Simulation summary

Task: estimate the r2SCAN+rVV10 result for BiSb3Te6 (space group R3m).
Answer: lowest optical phonon frequency at Γ (imaginary shown as negative) 16.05 cm⁻¹

Task: estimate the PET-OMAD-S (machine-learned potential) result for NaKS (space group F-43m).
Answer: lowest optical phonon frequency at Γ (imaginary shown as negative) 138.2 cm⁻¹

Q: What does PBEsol give for ordered In0.25Ga0.25Al0.5N (space group C2/m)?
A: The lowest optical phonon frequency at Γ (imaginary shown as negative) is 141.8 cm⁻¹.

Task: estimate the r2SCAN result for W2Re (space group Cmmm).
Answer: lowest optical phonon frequency at Γ (imaginary shown as negative) 90.46 cm⁻¹

Q: What does PBEsol give for Li3LaBi2 (space group P-3m1)?
A: The lowest optical phonon frequency at Γ (imaginary shown as negative) is 63.55 cm⁻¹.

Task: estimate the r2SCAN result for Li2Ga2SeTe3 (space group C2).
Answer: lowest optical phonon frequency at Γ (imaginary shown as negative) 55.83 cm⁻¹, mean high-frequency relative permittivity 6.396 and directionally averaged long-wavelength refractive index 2.529

Q: What does PBEsol give for FeSi-type cobalt monosilicide (-1.5% uniaxial strain along [111])?
A: The lowest optical phonon frequency at Γ (imaginary shown as negative) is 203.9 cm⁻¹.

Task: estimate the PET-OMAD-S (machine-learned potential) result for Ba2ZnSi (space group R3m).
Answer: lowest optical phonon frequency at Γ (imaginary shown as negative) 57.59 cm⁻¹

Q: What does r2SCAN give for In3Al2As4Sb (space group R3m)?
A: The lowest optical phonon frequency at Γ (imaginary shown as negative) is 31.32 cm⁻¹.

Task: estimate the MACE-MPA-0 (machine-learned potential) result for ordered BeSn0.5Si0.5P2 (space group I-4).
Answer: lowest optical phonon frequency at Γ (imaginary shown as negative) 131.1 cm⁻¹

Q: What does HSE06 give for Ag2GaBO4 (space group I-4) (+1.5% biaxial strain in the (001) plane)?
A: The lowest optical phonon frequency at Γ (imaginary shown as negative) is 74.95 cm⁻¹.

Task: estimate the HSE06+D3(BJ) result for Bi2OSe2 (space group C2/m).
Answer: lowest optical phonon frequency at Γ (imaginary shown as negative) 39.52 cm⁻¹

Q: What does PET-OMAD-S (machine-learned potential) give for Mg2Si (space group Fm-3m) (+2.4% uniaxial strain along [001])?
A: The lowest optical phonon frequency at Γ (imaginary shown as negative) is 235.1 cm⁻¹.

Q: What does r2SCAN give for Hf2WPd (space group P4/mmm)?
A: The lowest optical phonon frequency at Γ (imaginary shown as negative) is 91.42 cm⁻¹.

Q: What does HSE06 give for GdInAl3 (space group I4mm) (remark: not the ground state)?
A: The lowest optical phonon frequency at Γ (imaginary shown as negative) is 48.57 cm⁻¹.

Task: estimate the LDA+SOC result for indium phosphide (+1% biaxial strain in the (110) plane).
Answer: lowest optical phonon frequency at Γ (imaginary shown as negative) 296.7 cm⁻¹